Computed values

At the r²SCAN+rVV10 level, AuInMoS4 (P-3) shows a D_calc of 5.18 g/cm^3, a signed distance to the hull of all other phases (positive above) of 95 meV per atom and an E_coh of 4.16 eV atom⁻¹.

According to HSE06 fit to orders, Monte Carlo, MnTcO3 (R32) (transition: Néel) has an antiferromagnetic ordering temperature T_N by HSE06 total-energy mapping of 348 K.

At the r²SCAN+U level, monoclinic Ti₈Pb₈O₂₃ (Pm, #6) shows a net spin moment of 0.00 μ_B/atom.

At the r²SCAN level, a (02-21)-oriented rhombohedral MgLiH₃ surface (R3c, #161) shows a surface energy γ of 0.69 J m-2.

According to r²SCAN+U, V2B2O5 (Pna21) has a net spin moment of 0.00 μ_B/atom.

At the r²SCAN level, orthorhombic Mn₃V (Immm, #71) (remark: the magnetic order is undecided) shows a net spin moment of 0.00 μ_B/atom.

According to r²SCAN, SrZn2MoN4 (P4/nmm) has a D_calc of 5.57 g/cm^3, a signed distance to the hull of all other phases (positive above) of 191 meV per atom, an E_coh of 4.11 eV atom⁻¹ and a density of states at the Fermi energy of 0.16 per eV per atom.

According to r²SCAN+U+rVV10, triclinic MoCrF₇ (P-1, #2) has an average volume per atom of 12.4 Å³/atom.

At the r²SCAN+U+rVV10 level, BiCoGeO5 (Pm) shows a calculated bandgap energy of 1.73 eV.

According to HSE, Ba3Mn3O7 (Cc) has a calculated bandgap energy of 2.58 eV.

According to r²SCAN, a (017)-oriented orthorhombic Co₃Mn surface (Immm, #71) has a surface energy γ of 2.60 J m-2.

At the GGA-PBEsol level, tetragonal CoLuC (P4₂/mmc, #131) shows a shear modulus μ of 72 GPa and a Young's modulus E of 188 GPa.

According to r²SCAN+rVV10, monoclinic MoCdTe₂ (Cm, #8) has a D_calc of 6.37 g/cm^3, a signed distance to the hull of all other phases (positive above) of 61 meV per atom, an E_coh of 3.41 eV atom⁻¹ and a density of states at the Fermi energy of 0.28 per eV per atom.

At the r²SCAN+rVV10 level, the (001) surface of Na4MgWO6 (P-1) shows a surface energy γ of 0.90 J m-2.

According to r²SCAN+rVV10, the (001) surface of Tl3In2O5(OH)5 (Pmn21) (remark: may be polar) has a surface energy γ of 0.94 J m-2.

At the AFQMC on cohesion (against r²SCAN+rVV10) level, chalcopyrite-ordered In₀.₅Ga₀.₅As shows an auxiliary-field quantum Monte Carlo correction to the cohesive energy of -0.10 eV atom⁻¹.

At the r²SCAN level, monoclinic GaFeMnHoC (C2/m, #12) (remark: 4f moments left out) shows a largest atom-resolved magnetic moment of 2.64 μ_B, a magnetic polarization J of 0.00 T, an absolute value of the spin polarization at EF of 0.00 % and a magnetic energy difference ΔE = E_other − EFM (lowest-energy other order) of -117 meV per magnetic atom.

At the r²SCAN+rVV10 level, SnGeTe2 (R-3m) shows a D_calc of 6.13 g/cm^3, a signed distance to the hull of all other phases (positive above) of 46 meV per atom, an E_coh of 3.26 eV atom⁻¹ and a density of states at the Fermi energy of 0.09 per eV per atom.

At the r²SCAN+U level, Li8Mn3Ti4O15 (Cm) shows a D_calc of 3.76 g/cm^3 and a signed distance to the hull of all other phases (positive above) of 44 meV per atom.

At the r²SCAN level, cubic manganese gallium nitride (Mn₃GaN) (Pm-3m, #221) shows a net spin moment of 0.69 μ_B/atom.

At the r²SCAN level, monoclinic Sn₄Fe₄Ti₃Sc (Pm, #6) shows a formation enthalpy of -0.20 eV atom⁻¹.

At the r²SCAN level, tetragonal ordered Cd₀.₅Zn₀.₅Te (I-42d, #122) shows a shear modulus μ of 19 GPa and a Young's modulus E of 50 GPa.

According to GGA-PBEsol, trigonal TiY₁₀B₁₆O₃ (P-3m1, #164) has a net spin moment of 0.00 μ_B/atom.

At the r²SCAN level, hexagonal Cu₄O (P6₃/mmc, #194) shows a formation enthalpy of -0.09 eV atom⁻¹.

According to HSE, tetragonal aluminum oxide (Al₂O₃) (P4/m, #83) has a calculated bandgap energy of 6.43 eV. As measured, Al2O3 (phase not stated) has a band gap of 9.0 eV (bulk).

According to r²SCAN+U+rVV10, orthorhombic FeYAsO₆ (Pna2₁, #33) has a calculated bandgap energy of 0.37 eV.

According to r²SCAN, ZrNbMn3Al (P63mc) has a bulk elastic modulus of 96 GPa.

At the r²SCAN level, triclinic TiCrSrO₆ (P-1, #2) shows a formation enthalpy of -2.75 eV atom⁻¹.

According to r²SCAN, orthorhombic HfCoYN₃ (Pnma, #62) has a largest atom-resolved magnetic moment of 1.74 μ_B, a magnetic polarization J of 0.00 T and a magnetic energy difference ΔE = E_other − EFM (lowest-energy other order) of -154 meV per magnetic atom.

At the r²SCAN level, rhombohedral Ir₂Ba₃O₉ (R-3c, #167) shows an average volume per atom of 14.6 Å³/atom.

According to HSE, monoclinic TiPd₂O₄ (P2/m, #10) has a calculated minimum direct band gap of 1.10 eV, a calculated band gap including spin-orbit coupling of 1.10 eV, a D_calc of 6.74 g/cm^3 and a signed distance to the hull of all other phases (positive above) of 56 meV per atom.

According to r²SCAN+rVV10, Mo2Sb3P2 (C2/m) has a D_calc of 6.90 g/cm^3, a signed distance to the hull of all other phases (positive above) of 371 meV per atom, an E_coh of 3.97 eV atom⁻¹ and a density of states at the Fermi energy of 0.74 per eV per atom.